{"formula": "4H-carborundum", "case": "C-site B next to a vacancy on the C sublattice, 4H host, spin-1/2 pair with charge 0 on two quasi-cubic carbon sites, roughly C1 symmetry", "xc": "PBEsol on HSE06 geometries", "total spin population on the B atoms [electrons]": 0.01, "total spin population on the C atoms [electrons]": 0.32, "total spin population on the Si atoms [electrons]": 0.67}